Simulation summary

With PET-OMat-S+D3(BJ) (machine-learned potential), we obtain for MgCd3Ti4N8 (P1) an energy of formation of -0.9 eV/atom.